compound & functional & interfacial energy γ [J m-2] \\
\hline
AlGaSb2(110)/Be5Au interface & DFT (r2SCAN) & 0.87 \\
GaP(110)/LaPb3 interface & DFT (r2SCAN) & 0.26 \\